With PBE+D3(BJ), we obtain for monoclinic Se2SnTe2Zr (space group P2/m) (in the unit cell of ZrPtSe2Te2) an average distance from each atom to its closest neighbor of 2.749 Å and a mean bond length between the Sn site and its 6 nearest neighbours of 2.847 Å. With DFT (r2SCAN), we obtain for Pd4Se (space group P-421c) (+1.5% uniaxial strain along [001], other dimensions held) an average distance from each atom to its closest neighbor of 2.475 Å, a shortest Pd nearest-neighbour distance of 2.475 Å and a d_max from Pd to its first coordination shell of 3.135 Å. With DFT (r2SCAN), we obtain for monoclinic C6Nb3Ta2Ti (space group Pm) (ε = -3.6% along [010], all other strain components zero) an average distance from each atom to its closest neighbor of 2.177 Å, a shortest Ta nearest-neighbour distance of 2.176 Å and a d_max from Ta to its first coordination shell of 2.237 Å. Calculations on tetragonal HgIn2Se4 (mercury indium selenide) (space group I-4) ((001) in-plane biaxial strain of +1.5%, no out-of-plane cell relaxation) with DFT (PBE) yield an average distance from each atom to its closest neighbor of 2.662 Å, a shortest In nearest-neighbour distance of 2.650 Å and a d_max from In to its first coordination shell of 2.651 Å. Calculations on MnNiP (space group P-62m) (+1.6% biaxial strain in the (11-20) plane, other dimensions held) with DFT (PBEsol) yield an average distance from each atom to its closest neighbor of 2.244 Å, a shortest Mn nearest-neighbour distance of 2.309 Å and a d_max from Mn to its first coordination shell of 2.681 Å. With DFT (PBEsol), we obtain for a 2D slab of SSeW (biaxial in-plane strain ε = -0.75%) an average distance from each atom to its closest neighbor of 2.438 Å, a vertical distance between the top and bottom atoms of 3.262 Å, a shortest S nearest-neighbour distance of 2.400 Å and a d_max from S to its first coordination shell of 2.400 Å. Calculations on hexagonal I2P2SbTa (space group P-6m2) (in the unit cell of SbTaAs2I2) with PBE+D3(BJ) yield an average distance from each atom to its closest neighbor of 2.780 Å and a mean bond length between the P site and its 4 nearest neighbours of 2.461 Å. Calculations on a 2D slab of C12Mg with DFT (PBEsol) yield an average distance from each atom to its closest neighbor of 1.603 Å, a vertical distance between the top and bottom atoms of 7.070 Å, a length of lattice vector a of 4.257 Å and a mean bond length between the Mg site and its 30 nearest neighbours of 4.188 Å. Calculations on monoclinic CNa2O7PSn (space group P2_1/m) (in the unit cell of Na2SnCAsO7) with DFT (PBEsol) yield an average distance from each atom to its closest neighbor of 1.653 Å and a mean bond length between the P site and its 4 nearest neighbours of 1.562 Å. Calculations on hcp hafnium metal (space group P6_3/mmc) with DFT (PBEsol) (remark: doubtful) yield an average distance from each atom to its closest neighbor of 3.091 Å and a mean bond length between the Hf site and its 12 nearest neighbours of 3.124 Å. With DFT (LDA), we obtain for tetragonal Ag6InSn (space group P4/mmm) ((001) in-plane biaxial strain of +3%, no out-of-plane cell relaxation) an average distance from each atom to its closest neighbor of 2.948 Å, a shortest Sn nearest-neighbour distance of 2.973 Å and a d_max from Sn to its first coordination shell of 2.980 Å. Calculations on rhombohedral Cu2O (dicopper oxide) (space group R-3m) (ε = +2.4% along [1-100], all other strain components zero) with DFT (PBEsol) yield an average distance from each atom to its closest neighbor of 1.853 Å, a shortest O nearest-neighbour distance of 1.849 Å and a d_max from O to its first coordination shell of 1.870 Å. Calculations on tetragonal NbO6Sr2Ti (space group P4/mmm) (under +1.5% shear between [110] and [001]) with DFT (PBEsol) yield an average distance from each atom to its closest neighbor of 2.135 Å, a shortest Sr nearest-neighbour distance of 2.780 Å and a d_max from Sr to its first coordination shell of 2.822 Å. With DFT (PBEsol), we obtain for a 2D slab of Ge3S2Se4 an average distance from each atom to its closest neighbor of 2.474 Å, a vertical distance between the top and bottom atoms of 3.027 Å, a length of lattice vector a of 6.084 Å and a mean bond length between the Ge site and its 6 nearest neighbours of 2.502 Å. Calculations on hexagonal GeC (germanium carbide) (space group P6_3mc) (in the unit cell of SiC) with DFT (PBEsol) yield an average distance from each atom to its closest neighbor of 1.886 Å and a mean bond length between the Ge site and its 4 nearest neighbours of 1.887 Å. Calculations on trigonal CdO (cadmium(II) oxide) (space group P3_121) (in the unit cell of HgO) with PBE+D3(BJ) yield an average distance from each atom to its closest neighbor of 2.330 Å and a mean bond length between the Cd site and its 2 nearest neighbours of 2.330 Å.